DFT results

## B2Co3Ho in P6/mmm
r²SCAN results
unscreened plasma frequency: 3.03 eV
√⟨v_F²⟩: 3.36 ×10⁵ m/s
product of resistivity and mean free path: 19.9 ×10⁻¹⁶ Ω m²
lowest free-carrier plasma energy: 1.96 eV
maximum plasma frequency: 4.46 eV
resistivity–mean free path product along the best axis: 9.46 ×10⁻¹⁶ Ω m²

## BaMg8Sr3 in P3m1
r²SCAN results
unscreened plasma frequency: 3.09 eV
√⟨v_F²⟩: 4.19 ×10⁵ m/s
product of resistivity and mean free path: 23.5 ×10⁻¹⁶ Ω m²
lowest free-carrier plasma energy: 2.50 eV
maximum plasma frequency: 3.34 eV
resistivity–mean free path product along the best axis: 20.3 ×10⁻¹⁶ Ω m²

## BaGeMg2Si in I4mm
r²SCAN results
unscreened plasma frequency: 1.90 eV
√⟨v_F²⟩: 4.62 ×10⁵ m/s
product of resistivity and mean free path: 65.3 ×10⁻¹⁶ Ω m²
lowest free-carrier plasma energy: 1.77 eV
maximum plasma frequency: 1.97 eV
resistivity–mean free path product along the best axis: 63.3 ×10⁻¹⁶ Ω m²

## ScFe6In6 in Immm
r²SCAN results
unscreened plasma frequency: 3.44 eV
√⟨v_F²⟩: 3.59 ×10⁵ m/s
product of resistivity and mean free path: 18.2 ×10⁻¹⁶ Ω m²
lowest free-carrier plasma energy: 3.24 eV
maximum plasma frequency: 3.62 eV
resistivity–mean free path product along the best axis: 15.3 ×10⁻¹⁶ Ω m²

## AsBaRu in P4/nmm
r2SCAN+rVV10 results
unscreened plasma frequency: 2.32 eV
√⟨v_F²⟩: 3.03 ×10⁵ m/s
product of resistivity and mean free path: 30.0 ×10⁻¹⁶ Ω m²
lowest free-carrier plasma energy: 1.86 eV
maximum plasma frequency: 2.51 eV
resistivity–mean free path product along the best axis: 26.1 ×10⁻¹⁶ Ω m²

## PdRhSn4 in P4/mmm
r²SCAN results
unscreened plasma frequency: 5.77 eV
√⟨v_F²⟩: 8.73 ×10⁵ m/s
product of resistivity and mean free path: 14.0 ×10⁻¹⁶ Ω m²
lowest free-carrier plasma energy: 5.41 eV
maximum plasma frequency: 5.94 eV
resistivity–mean free path product along the best axis: 13.5 ×10⁻¹⁶ Ω m²

## CRh3Sr in Pm-3m
r²SCAN results
unscreened plasma frequency: 4.02 eV
√⟨v_F²⟩: 3.79 ×10⁵ m/s
product of resistivity and mean free path: 13.9 ×10⁻¹⁶ Ω m²
transport spin polarization: -24 %

## AlNb3Ta2 in Cmmm
r²SCAN results
unscreened plasma frequency: 4.44 eV
√⟨v_F²⟩: 3.59 ×10⁵ m/s
product of resistivity and mean free path: 9.88 ×10⁻¹⁶ Ω m²
lowest free-carrier plasma energy: 3.63 eV
maximum plasma frequency: 5.43 eV
resistivity–mean free path product along the best axis: 6.89 ×10⁻¹⁶ Ω m²

## ClCr2ITe2 in Pmm2
r2SCAN+rVV10 results
unscreened plasma frequency: 1.32 eV
√⟨v_F²⟩: 3.01 ×10⁵ m/s
product of resistivity and mean free path: 101 ×10⁻¹⁶ Ω m²
lowest free-carrier plasma energy: 0.32 eV
maximum plasma frequency: 1.78 eV
resistivity–mean free path product along the best axis: 47.5 ×10⁻¹⁶ Ω m²

## Co2N in Pbcn
r²SCAN results
unscreened plasma frequency: 2.08 eV
√⟨v_F²⟩: 1.42 ×10⁵ m/s
product of resistivity and mean free path: 17.3 ×10⁻¹⁶ Ω m²
lowest free-carrier plasma energy: 1.83 eV
maximum plasma frequency: 2.28 eV
resistivity–mean free path product along the best axis: 14.8 ×10⁻¹⁶ Ω m²

## CNbSnZr in P-3m1
r²SCAN results
unscreened plasma frequency: 4.44 eV
√⟨v_F²⟩: 6.00 ×10⁵ m/s
product of resistivity and mean free path: 16.3 ×10⁻¹⁶ Ω m²
lowest free-carrier plasma energy: 2.41 eV
maximum plasma frequency: 5.17 eV
resistivity–mean free path product along the best axis: 12.3 ×10⁻¹⁶ Ω m²

## AlGeMg in Pnma
r²SCAN results
unscreened plasma frequency: 5.53 eV
√⟨v_F²⟩: 9.58 ×10⁵ m/s
product of resistivity and mean free path: 16.1 ×10⁻¹⁶ Ω m²
lowest free-carrier plasma energy: 3.09 eV
maximum plasma frequency: 6.62 eV
resistivity–mean free path product along the best axis: 11.3 ×10⁻¹⁶ Ω m²

## Zr2Mo4In3C3 in C2/c
r²SCAN results
unscreened plasma frequency: 2.35 eV
√⟨v_F²⟩: 2.59 ×10⁵ m/s
product of resistivity and mean free path: 24.4 ×10⁻¹⁶ Ω m²
lowest free-carrier plasma energy: 1.68 eV
maximum plasma frequency: 2.65 eV
resistivity–mean free path product along the best axis: 19.5 ×10⁻¹⁶ Ω m²

## CCr2Mn in Cmcm
r²SCAN results
unscreened plasma frequency: 2.45 eV
√⟨v_F²⟩: 1.74 ×10⁵ m/s
product of resistivity and mean free path: 15.7 ×10⁻¹⁶ Ω m²
lowest free-carrier plasma energy: 1.59 eV
maximum plasma frequency: 2.88 eV
resistivity–mean free path product along the best axis: 11.5 ×10⁻¹⁶ Ω m²

## AlGa2Y in Cmcm
r²SCAN results
unscreened plasma frequency: 3.51 eV
√⟨v_F²⟩: 6.46 ×10⁵ m/s
product of resistivity and mean free path: 27.1 ×10⁻¹⁶ Ω m²
lowest free-carrier plasma energy: 3.10 eV
maximum plasma frequency: 3.91 eV
resistivity–mean free path product along the best axis: 20.9 ×10⁻¹⁶ Ω m²

## Ga3In2Zn2 in C2/m
r²SCAN results
unscreened plasma frequency: 8.74 eV
√⟨v_F²⟩: 12.6 ×10⁵ m/s
product of resistivity and mean free path: 8.58 ×10⁻¹⁶ Ω m²
lowest free-carrier plasma energy: 7.47 eV
maximum plasma frequency: 9.56 eV
resistivity–mean free path product along the best axis: 7.40 ×10⁻¹⁶ Ω m²

## CrMo2Si in Ama2
r²SCAN results
unscreened plasma frequency: 4.70 eV
√⟨v_F²⟩: 4.92 ×10⁵ m/s
product of resistivity and mean free path: 11.1 ×10⁻¹⁶ Ω m²
lowest free-carrier plasma energy: 4.57 eV
maximum plasma frequency: 4.78 eV
resistivity–mean free path product along the best axis: 10.8 ×10⁻¹⁶ Ω m²

## AlCrHf in Imma
r²SCAN results
unscreened plasma frequency: 2.34 eV
√⟨v_F²⟩: 2.06 ×10⁵ m/s
product of resistivity and mean free path: 20.5 ×10⁻¹⁶ Ω m²
lowest free-carrier plasma energy: 2.22 eV
maximum plasma frequency: 2.46 eV
resistivity–mean free path product along the best axis: 18.0 ×10⁻¹⁶ Ω m²

## FeRu in P4/mmm
r²SCAN results
unscreened plasma frequency: 4.04 eV
√⟨v_F²⟩: 3.34 ×10⁵ m/s
product of resistivity and mean free path: 11.5 ×10⁻¹⁶ Ω m²
lowest free-carrier plasma energy: 2.16 eV
maximum plasma frequency: 4.71 eV
resistivity–mean free path product along the best axis: 8.62 ×10⁻¹⁶ Ω m²

## AuCuTe2 in C2/m
r2SCAN+rVV10 results
unscreened plasma frequency: 4.21 eV
√⟨v_F²⟩: 7.52 ×10⁵ m/s
product of resistivity and mean free path: 21.9 ×10⁻¹⁶ Ω m²
lowest free-carrier plasma energy: 2.31 eV
maximum plasma frequency: 5.03 eV
resistivity–mean free path product along the best axis: 15.7 ×10⁻¹⁶ Ω m²

## AlPd2 in Pnma
r²SCAN results
unscreened plasma frequency: 5.04 eV
√⟨v_F²⟩: 6.12 ×10⁵ m/s
product of resistivity and mean free path: 12.9 ×10⁻¹⁶ Ω m²
lowest free-carrier plasma energy: 3.89 eV
maximum plasma frequency: 5.84 eV
resistivity–mean free path product along the best axis: 10.9 ×10⁻¹⁶ Ω m²

## InNi2Ti in Fm-3m
r²SCAN results
unscreened plasma frequency: 3.96 eV
√⟨v_F²⟩: 3.09 ×10⁵ m/s
product of resistivity and mean free path: 10.3 ×10⁻¹⁶ Ω m²

## Mg5HfPd6 in Immm
r²SCAN results
unscreened plasma frequency: 5.08 eV
√⟨v_F²⟩: 6.13 ×10⁵ m/s
product of resistivity and mean free path: 12.6 ×10⁻¹⁶ Ω m²
lowest free-carrier plasma energy: 4.55 eV
maximum plasma frequency: 5.84 eV
resistivity–mean free path product along the best axis: 10.2 ×10⁻¹⁶ Ω m²

## Ba2MnS6Ta in Fm-3m
r²SCAN results
unscreened plasma frequency: 2.56 eV
√⟨v_F²⟩: 3.97 ×10⁵ m/s
product of resistivity and mean free path: 37.1 ×10⁻¹⁶ Ω m²